Calculated properties

crystal & space group & case & method & remark & result \\
\hline
a-In-Ga-O (cation ratio In:Ga = 1:2) & - & O atom (neighbours Ga at 1.81 Å (which has 4 O), Ga at 1.85 Å (4 O), In at 2.15 Å (6 O); 3.62 Å from the defect) at an O vacancy with one H 2.7 Å away (charge -1; as H on metal; the missing O was bonded to 1 In and 2 Ga; the metals nearest to the vacant site are Ga at 0.8 Å, In at 2.3 Å, Ga at 2.8 Å, Ga at 3.2 Å and Ga at 3.5 Å) & LAK on r²SCAN geometries & such values missed their lab check; a learned potential made the glass; metals trap two of the electrons, and in HSE06 such forms are almost never as stable as charge +1 & quadrupole coupling C_Q of ¹⁷O 4.79 MHz; field-gradient asymmetry η 0.09 \\
SnO2 (P42/mnm) with I on 3.12% of the O sites (1.7×10²¹ cm⁻³) & - & periodic array of neutral dopants, at the undoped r2SCAN lattice, site symmetry m, no spin-orbit coupling & LAK on r²SCAN geometries & not checked against measurements; the host is distorted throughout the cell; another form is close in energy, and other methods may prefer it & Fermi level above the conduction band edge (undoped host with as many electrons in jellium) 1.542 eV \\
AlSc & Pm3̄m & vacancy-mediated migration of silicon, on Al's site, paired with a vacancy of Al & r²SCAN & not checked against measurements & solute-vacancy binding energy (positive if they attract) 0.34 eV \\
bare Cu(111) slab & - & surface Cu atom (bonded to 9 Cu, and to C of the adsorbate; 0.1 Å above the adsorbate-free surface's top heavy atom; one of 6 alike) beside the adsorbed product of the step W(CO)5* → W(CO)4* + CO* (earlier: W(CO)6 dissociates at its bond to CO), coverage 1.14 per nm² & r²SCAN+rVV10 & the product may have lower forms & shortest bond length Cu-Cu 2.50 Å; longest bond length Cu-Cu 2.58 Å; bond length Cu-C (to the adsorbate) 2.04 Å \\
Co6 cluster adsorbed on the clean (001) surface of monoclinic WO₃ & - & unreacted with the surface & HSE06+D3(BJ)//r²SCAN+rVV10 & the same calculation in r2SCAN+rVV10 missed its lab check; may include a change of the surface itself; an atom lies within the surface; the program warned about an electronic state; the flat form isn't level & energy of the heaped or upright form less the flat-lying form 0.31 eV \\
aluminum nitride & P6₃mc & brittle cleavage along a (101̄0) sheet of S solutes occupying N lattice sites, wurtzite structure, 1.62 S per nm² or 1 per 4 primitive cells of the plane, neutral cell, cut between atomic planes 1.79 Å apart, with Al and N outermost on both sides & r²SCAN & - & largest atomic magnetic moment (rigidly separated, far apart) 0.06 μB \\
BAs:Zn (F-43m, [Zn] = 1.1×10²¹ cm⁻³, 3.12% of the B sublattice) & - & periodic array of neutral dopants, at the undoped r2SCAN lattice, no spin-orbit coupling & HSE06 on r²SCAN geometries & this method missed its lab check & optical effective mass of the holes 0.365 m_e; unscreened plasma energy 2.08 eV \\
Zn substituting for Al at the (211) twin boundary in θ-CuAl2 & - & most stable site, one solute atom per 0.74 nm² & r²SCAN & - & shortest Zn-Cu distance from the solute 2.46 Å; shortest Zn-Al distance from the solute 2.54 Å; Bader charge of the Zn solute -0.47 e; Voronoi volume of the Zn solute 15.2 Å³ \\
bare (0001) surface of β-Si₃N₄ in a reconstructed form & - & one impact of a neutral 25 eV Ar atom, incident along the normal, aimed at a point 0.1 Å from the middle of the widest gap between the top atoms, on a line that passes 0.24 Å from N 1.7 Å below the top and 1.54 Å from Si 1.9 Å below the top, slab at 0 K, depths below the host's highest atom, negative above it & r²SCAN molecular dynamics & one trajectory, not a mean & distance from the projectile to its nearest atom (at 1.2 fs) 3.39 Å; distance from the projectile to its nearest atom (at 7.1 fs) 2.74 Å; distance from the projectile to its nearest atom (at 13.1 fs) 2.13 Å; distance from the projectile to its nearest atom (at 20 fs) 1.74 Å; distance from the projectile to its nearest atom (at 21.6 fs) 1.75 Å; distance from the projectile to its nearest atom (at 34.4 fs) 1.90 Å \\
the reaction cyclo[C(CH3)CH2CH2CHCH]* → MeCpH* + H* on Ir(100) & - & MeCpH: 1-methylcyclopentadiene & optB88-vdW//rev-vdW-DF2 & the same calculation in rev-vdW-DF2 missed its lab check & activation barrier from the adsorbed reactant 0.17 eV \\
A-type lanthanum oxide & - & zirconium–hafnium complex (Zr_La–Hf_La), charge +1, spin 1/2, about Cs symmetry, nucleus: La with 7 O at 2.36 to 2.79 Å, 6.49 Å from the atom with the most spin, mean of 2 alike & DD-PBE0 on HSE06 geometries & this charge is never the stable one & net spin on the atom (in its Voronoi cell) 0.003 electrons \\
unsupported 5-cation-layer HfO₂ (111) slab cleaved from the cubic Fm-3m phase & - & with 2 × (O replaced by NH) on each face per 44 Å² cell & r²SCAN on r²SCAN+rVV10 geometries & not checked against measurements & energy of the crystal that it was cut from relative to the bulk monoclinic (P21/c) phase 233.2 meV per cation \\
heavily doped ZnTe (F-43m) with 1.56% substitution of Zn by Al ([Al] = 2.8×10²⁰ cm⁻³) & - & periodic array of neutral dopants, at the undoped r2SCAN+rVV10 lattice, no spin-orbit coupling & LAK on r²SCAN geometries & not checked against measurements & shift of the valence band edge on doping (aligned at the host's cores) -0.023 eV; spectral weight kept by the valence band edge 98 %; share of the valence band edge on Al 0.1 %; shift of the conduction band edge on doping (aligned at the host's cores) -0.051 eV; spectral weight kept by the conduction band edge 91 %; share of the conduction band edge on Al 3.6 % \\
amorphous In-Ga-Zn-O (In:Ga:Zn = 1:1:2) & - & O vacancy with one H 4.7 Å away (charge 0; as H on metal; the missing O was bonded to 1 In and 2 Zn; the metals nearest to the vacant site are In at 1.6 Å, Zn at 2.2 Å, Zn at 2.4 Å, Zn at 3.1 Å and Ga at 3.4 Å) & HSE06 on r²SCAN geometries & not checked against measurements; a learned potential made the glass; it may ionize in a larger cell; this form is never the stable one in HSE06 & standard deviation of the whole ESR pattern from In, Ga and H hyperfine splittings 371.4 mT; standard deviation of the whole ESR pattern from In, Ga and H hyperfine splittings (without the nucleus that adds most) 26.5 mT; participation ratio of the spin (as a share of a cell of about 160 atoms) 0.038 \\
a bilayer of HfSSe (S-Hf-Se from the bottom) on HfSe2 in AbC AbC stacking & - & sites lettered from the bottom, anions in capitals, strained to a common lattice & rev-vdW-DF2 & not checked against measurements; sensitive to the choice of valence shells & interlayer spacing between the facing atomic planes 2.987 Å \\
bare Pd(111) & - & Mo atom (bonded to 2 O and 2 Cl, and to Pd of the surface) of intact adsorbed MoO2Cl2, coverage 0.95 per nm² & r²SCAN on r²SCAN+rVV10 geometries & at best metastable, as a reacted form is lower & Bader charge of Mo (ground state) 2.23 e; Bader charge of Mo (with the core hole, counting its charge) 1.78 e; adsorbate's gain of Bader electrons with the core hole (which overstates the charge transfer) 1.15 \\
amorphous Al₂O₃ with 7.2 × 10¹⁴ F atoms/cm² & - & etch step *AlF + *O + HF(g) + HF(g) → *AlF-F + *O-H + HF(g) (HF splitting its H-F bond over AlF and O, with a second HF as the proton's relay), at a site with one Al that starts bonded to F at 1.78, O at 1.80, O at 1.88, O at 1.88 and O at 1.88 Å, 1.11 nm² cell & r²SCAN+rVV10 & not checked against measurements; one patch of a glass that a learned potential made; one site of one small amorphous model; the surface is metastable, as it has a lower form & co-adsorption energy of both molecules before reaction (negative if bound) -2.21 eV; reaction energy (from the separated reactants to the separated products) -1.09 eV; reaction energy (from the separated reactants to the adsorbed products, before desorption) -2.01 eV \\
a-InGaZnO₄ at a low density of 5.24 g/cm³ & - & O atom (neighbours Ga at 1.85 Å (which has 4 O), Zn at 1.93 Å (4 O), In at 2.17 Å (6 O); 3.27 Å from the defect) at an O vacancy (charge 0; the missing O was bonded to 1 Ga and 2 Zn; nearest metals Ga at 1.6 Å, Zn at 1.7 Å, Zn at 2.1 Å, Zn at 2.9 Å and Ga at 3.0 Å), 1 eV broadening, energy scale calibrated to ZnO's measured peak & r²SCAN with half a core hole & such values missed their lab check; a learned potential made the glass; includes a lasting rearrangement of the glass & onset of the O K-edge absorption (where the cross-section reaches 0.25 Mb) 531.72 eV; centroid of the O K-edge absorption (over 528 to 548 eV) 538.79 eV; peak energy of the O K-edge absorption (1st of 3 peaks) 537.6 eV; peak energy of the O K-edge absorption (2nd of 3 peaks) 543.2 eV; peak energy of the O K-edge absorption (3rd of 3 peaks) 545.4 eV \\
a single W adatom on Nb(100) & - & - & PBEsol & the same calculation in r2SCAN+rVV10 missed its lab check on barriers & hopping diffusion barrier in the easiest direction 1.395 eV; barrier for exchange with a surface atom 1.836 eV \\
AlClI_ads → AlCl_ads + I_ads on aluminum-terminated NiAl(100) & - & - & r²SCAN+rVV10//rev-vdW-DF2 & this method puts whole depositions too far uphill & reaction energy (each species adsorbed separately) -0.75 eV \\
H-covered Si(111) & - & reaction CH3(g) + H* → CH4(g) (abstraction by a radical) at a surface Si atom, 1.15 nm² cell & HSE06-D3(BJ)//r²SCAN+rVV10 with a ωB97M-V cluster correction & r2SCAN+rVV10 missed its lab check on barriers & activation barrier (from the adsorbed state) 0.15 eV; transition-state energy (relative to the separated reactants) 0.05 eV; reverse barrier (from the adsorbed products) 1.39 eV; overall barrier (largest rise from any state to a later one, desorption included) 0.15 eV \\
V_O with added N near the a-Al₂O₃/a-InGaZnO₄ interface & - & 2.0 Å into the amorphous Al2O3 from interface 2 & TASK & one site in one model; the glass itself may hold the carrier; the same calculation in HSE06 missed its lab check & transition level above valence band of amorphous InGaZnO4 (+1/0) 0.92 eV \\
tetragonal SrTiO3 & I4/mcm & Ag on Ti's site, net spin 1 μB at charge 0 and 2 μB at charge -1 & HISS + one-dimensional multiphonon theory with HSE06 coupling & one charge is never the lowest (negative U); the carrier changes its orbital on the way; depends on the cell's size; may include a distortion of the host itself; from an extrapolated curve; other routes probably dominate; such values missed their lab check badly, and real capture can be far faster & direct multiphonon capture cross-section at 300 K (hole capture at charge -1) 1.4e-15 cm² \\
ceria (CeO₂) & Fm3̄m & titanium at an interstitial site & HSE06 & a lower state may be missing; a further charge may be stable; this method missed its lab check & highest stable charge 4 e; lowest stable charge 0.00 e \\
Mo atom dissolved interstitially in amorphous GeS₂ & - & charge 0, mean over cells & r²SCAN+rVV10 on r²SCAN geometries & not checked against measurements; a learned potential made the glass; a saddle is unconfirmed; the guest binds to a flaw of the glass in some cells; a lower path may be missing & barrier to migrate 10 Å from its lowest site 2.55 eV \\
Si0.5Ge0.5(100), with OH on each dimer's Si and H on its Ge, on alternate sides of the row & - & band of the skeletal bend at Hf bonded to three N and O (mixed with the torsion of CH3 bonded to N; skeletal bend at N bonded to two C and Hf; one mode per cell) at the reacting site after the step O-H* + Hf(NMe2)4 → O-Hf(NMe2)3* + HNMe2, 1.2 nm² cell & PBEsol & one random arrangement of the alloy; the product may have lower forms & harmonic wavenumber 290 cm-1 \\
3C-SiC(001)-2×1 with the rest of the surface covered by H & - & reaction H(g) + NH2* → NH* + H2(g) (abstraction by a radical) at a surface Si atom, a neighbouring Si bears H, 1.52 nm² cell & HSE06-D3(BJ)//r²SCAN+rVV10 & not checked against measurements & reaction energy (from the separated reactants to the separated products) 0.09 eV; reaction energy (from the separated reactants to the adsorbed products, before desorption) 0.01 eV; desorption energy of the gaseous product 0.08 eV \\
SiH₄* → SiH₃* + H* on Ru(0001) precovered with 6.9 Cl/nm² & - & 1.02 nm² cell & harmonic transition-state theory on RPBE//rev-vdW-DF2 & - & log10 of the backward rate constant in s⁻¹ (300 °C, per site at unit coverages) 9.8 \\
La at the coincidence interface of Cu(111) with β-Si3N4(0001) & - & most stable site, one solute atom per 0.50 nm², matched at 9:1 surface cells, rotated by 0°, Si3N4 strained by -0.3% and -0.3% & r²SCAN & an idealized interface, with no sites tried inside the Si3N4 & shortest La-N distance from the solute 2.55 Å; shortest La-Cu distance from the solute 2.88 Å; shortest La-Si distance from the solute 3.12 Å; Bader charge of the La solute 1.76 e; Hirshfeld magnetic moment of the La solute 0.00 μB; Voronoi volume of the La solute 17.4 Å³ \\
rutile germanium dioxide & - & germanium-site molybdenum, charge +1, spin 1/2, about D2h symmetry, nucleus: O with 3 Ge at 1.87 to 1.91 Å, 4.42 Å from the atom with the most spin, mean of 8 alike & PBEsol on HSE06 geometries & - & isotropic ¹⁷O hyperfine coupling a -0.98 MHz; axial ¹⁷O hyperfine coupling b (A∥ = a + 2b) -0.51 MHz; quadrupole coupling eQVzz/h of ¹⁷O 7.78 MHz; net spin on the atom (in its Voronoi cell) 0.002 electrons \\
carbon & Fd3̄m & H_i at the undissociated 60° dislocation core, Burgers vector 1/2⟨110⟩, line along ⟨110⟩, glide plane (111), core structure: glide set, with a 5/7 ring and its core atoms paired along the line, one defect per 10.1 Å of line & HSE06 on r²SCAN geometries & the same calculation in r2SCAN missed its lab check in Si & binding energy to the dislocation (positive if they attract, Fermi level 0.05 eV above the valence band) 3.18 eV; binding energy to the dislocation (positive if they attract, Fermi level 4.3 eV above the valence band) 5.09 eV \\
O vacancy with added H near the interface of amorphous Al₂O₃ on ZnO(112̄0) & - & 0.5 Å into the ZnO from interface 1 & r²SCAN & one site in one model; the passivant doesn't stay bonded at the defect; its depth differs with its charge; the same calculation in HSE06 missed its lab check & transition level above valence band of ZnO (+3/+1) 1.02 eV \\